DFT results

| compound | symmetry | experimental value | functional | remark | result |
|---|---|---|---|---|---|
| WO3 | P4/nmm | WO3 (P21/c): bulk modulus 27 GPa | DFT (r2SCAN) | - | incompressibility 165 GPa |
| K4GaNbN4 | Pban | - | DFT-PBEsol | - | ΔH_f -0.39 eV/atom |
| trigonal barium tetragermanate | P321, no. 150 | - | DD-RSH-CAM with spin-orbit coupling | - | calculated E_g^dir − E_g (DD-RSH-CAM) 0.00 eV |
| tetragonal ULuO₄(112) surface | I4₁/amd, no. 141 | - | DFT (r2SCAN) | - | surface energy 0.77 J/m^2 |
| monoclinic AlNi₁₅TlSi₇O₃₂ | Cm, no. 8 | - | r2SCAN+U | - | incompressibility 212 GPa |
| Ba2Ga2O5 | Imma | - | DFT (r2SCAN) | - | ΔH_f -2.46 eV/atom |
| tetragonal Cu₂Sr₃O₆ | I4/mmm, no. 139 | - | DFT (r2SCAN) | - | incompressibility 117 GPa |
| delta′-niobium nitride | P6₃/mmc, no. 194 | NbN (fcc, Fm-3m): density 8.4 g/cm³ (298 K); NbN (phase not stated): cohesive energy 347 kcal/mol | DFT (r2SCAN) | - | ρ_calc 8.33 g cm⁻³; E_compound − E_competing phases 27 meV per atom; E_coh per atom 6.92 eV/atom; Fermi-level density of states 0.17 per eV per atom |
| monoclinic Zn₃La₃As₃N₂ | P2₁/m, no. 11 | - | hybrid DFT (HSE06) | - | calculated bandgap 1.02 eV |
| GaAl3O6 | R3 | - | DFT (r2SCAN) | - | incompressibility 251 GPa |
| monoclinic In₃Bi₂TlS₉ | P2₁/m, no. 11 | - | DFT (r2SCAN) | - | ΔH_f -0.56 eV/atom |
| rhombohedral Ni₉Ra₂B₆ | R3̄c, no. 167 | - | DFT (r2SCAN) | - | surface energy γ of the lowest-energy face in its most stable termination 0.59 J/m^2 |
| monoclinic Cu₃POSe₃ | Cm, no. 8 | - | DD-r2SCANH with spin-orbit coupling | - | calculated bandgap 1.21 eV |
| tetragonal Ag₂MgNd₂ | P4/mbm, no. 127 | - | DFT (r2SCAN) | 4f moments left out | net magnetization 0.00 μB/atom |
| orthorhombic AlCu₂Sr₂(310) surface | Immm, no. 71 | - | DFT (r2SCAN) | - | surface energy 0.67 J/m^2 |
| orthorhombic Co₄SrBa₇Sb₄O₂₄ | Amm2, no. 38 | - | r2SCAN+U | - | ρ_calc 6.55 g cm⁻³ |